Computed values

| Compound | System | Functional | Remark | Initial-state contribution to the O 1s binding energy shift from the average over O atoms in the defect-free film [eV] | Initial-state ΔBE(O 1s) vs. the same atom without the defect [eV] |
|---|---|---|---|---|---|
| InGaZnO4 in a low-density amorphous state at 4.75 g/cm³ | O atom (bonded to 1 In, 1 Ga and 1 Zn; 2.88 Å from the defect) at interstitial H (charge -1; as a hydroxyl; nearest metals Zn at 2.5 Å, Zn at 2.5 Å, Zn at 3.2 Å, Ga at 3.6 Å and In at 3.6 Å) | r²SCAN | not checked against measurements; a learned potential made the glass; metals trap two of the electrons, and in HSE06 such forms are almost never as stable as charge +1; without the cell's charged background, about 0.2 eV higher per unit of positive charge; with the core hole its sign may differ | -0.44 | -0.10 |
| amorphous In2O3 | O atom (bonded to 3 In; to 4 In without the defect; 3.81 Å from the defect) at an O vacancy (charge 0; the missing O was bonded to 4 In; nearest metals In at 1.6 Å, In at 1.8 Å, In at 2.2 Å, In at 2.5 Å and In at 3.6 Å) | r²SCAN | not checked against measurements; a learned potential made the glass; with the core hole its sign may differ | -0.28 | -0.57 |
| amorphous In-Ga-Zn oxide (In:Ga:Zn = 2:1:1) | O atom (bonded to 2 In and 1 Zn; to 2 In, 1 Ga and 1 Zn without the defect; 3.82 Å from the defect) at interstitial H (charge +1; as a hydroxyl; nearest metals In at 2.5 Å, Ga at 2.7 Å, In at 2.7 Å, In at 2.8 Å and In at 3.1 Å) | r²SCAN | not checked against measurements; a learned potential made the glass; without the cell's charged background, about 0.2 eV higher per unit of positive charge; with the core hole its sign may differ | -0.31 | -0.04 |
| amorphous In-Ga-Zn oxide (In:Ga:Zn = 3:1:1) | O atom (bonded to 3 In; 3.23 Å from the defect) at an O vacancy holding one H (charge -1; as H on metal; the missing O was bonded to 3 In and 1 Ga; nearest metals Ga at 1.7 Å, In at 2.4 Å, In at 2.6 Å, In at 2.9 Å and In at 3.4 Å) | r²SCAN | not checked against measurements; a learned potential made the glass; it may ionize in a larger cell; metals trap two of the electrons, and in HSE06 such forms are almost never as stable as charge +1; includes a lasting rearrangement of the glass; without the cell's charged background, about 0.2 eV higher per unit of positive charge; with the core hole its sign may differ | -0.30 | 0.13 |